Calculated properties

## reaction Ni(iPr-dad)2(g) + 42/5 chd(g) → Ni(s) + 42/5 C6H6(g) + 6 C2H4(g) + 4 HCN(g) + 52/5 H2(g), chd: 1,3-cyclohexadiene, iPr-dad: 1,4-diisopropyl-1,4-diazabutadiene
RPBE//rev-vdW-DF2 results
remark: this method missed its lab check, putting depositions too far uphill
electronic reaction energy: 5.65 eV
reaction free energy with each gas at 1 bar (200 °C): -10.25 eV
reaction free energy with each gas at 1 bar (300 °C): -12.95 eV
reaction free energy with each gas at 1 bar (400 °C): -15.68 eV

## reaction Co(iPr-dad)2(g) + 2 SiH4(g) → CoSi2(s) + 4 CH3CCH(g) + 4 HCN(g) + 10 H2(g), iPr-dad: 1,4-diisopropyl-1,4-diazabutadiene
RPBE//rev-vdW-DF2 results
remark: this method missed its lab check, putting depositions too far uphill
electronic reaction energy: 11.80 eV
reaction free energy with each gas at 1 bar (200 °C): -0.75 eV
reaction free energy with each gas at 1 bar (300 °C): -2.93 eV
reaction free energy with each gas at 1 bar (400 °C): -5.13 eV

## the reaction Co(EtCp)2(g) + 14 H2O2(g) → Co(s) + 14 CO2(g) + 23 H2(g)
optB88-vdW//rev-vdW-DF2 results
remark: this method missed its lab check, putting depositions too far uphill
electronic reaction energy: -35.82 eV
reaction free energy with each gas at 1 bar (200 °C): -52.40 eV
reaction free energy with each gas at 1 bar (300 °C): -54.95 eV
reaction free energy with each gas at 1 bar (400 °C): -57.53 eV

## the reaction Ru(hfac)2(CO)2(g) + 6 N2O(g) → Ru(s) + 5 CF2O(g) + 7 CO(g) + 6 N2(g) + 2 HF(g), hfac: hexafluoroacetylacetonate
rev-vdW-DF2 results
remark: this method missed its lab check, putting depositions too far uphill
electronic reaction energy: -6.24 eV
reaction free energy with each gas at 1 bar (200 °C): -17.46 eV
reaction free energy with each gas at 1 bar (300 °C): -19.57 eV
reaction free energy with each gas at 1 bar (400 °C): -21.68 eV

## the reaction Mo((CH3)3CN)2(N(CH3)2)2(g) + 8/3 SiH3Cl(g) → MoSi2(s) + 2/3 SiCl4(g) + 2 CH3C(CH2)CH3(g) + 2 CH3NCH2(g) + 6 H2(g) + N2(g)
optB88-vdW//rev-vdW-DF2 results
remark: this method missed its lab check, putting depositions too far uphill
electronic reaction energy: 2.61 eV
reaction free energy with each gas at 1 bar (200 °C): -3.23 eV
reaction free energy with each gas at 1 bar (300 °C): -4.26 eV
reaction free energy with each gas at 1 bar (400 °C): -5.30 eV

## reaction Ir(acac)(CO)2(g) + 27/4 O2(g) → Ir(s) + 7 CO2(g) + 7/2 H2O(g), acac: acetylacetonate
RPBE//rev-vdW-DF2 results
remark: this method missed its lab check, putting depositions too far uphill
electronic reaction energy: -28.11 eV
reaction free energy with each gas at 1 bar (200 °C): -29.51 eV
reaction free energy with each gas at 1 bar (300 °C): -29.83 eV
reaction free energy with each gas at 1 bar (400 °C): -30.14 eV

## the reaction 2 WOF4(g) + 3/2 SiH4(g) → W(s) + WO2F2(g) + 3/2 SiF4(g) + 3 H2(g)
r²SCAN+rVV10//rev-vdW-DF2 results
remark: this method missed its lab check, putting depositions too far uphill
electronic reaction energy: -4.68 eV
reaction free energy with each gas at 1 bar (200 °C): -5.72 eV
reaction free energy with each gas at 1 bar (300 °C): -5.92 eV
reaction free energy with each gas at 1 bar (400 °C): -6.13 eV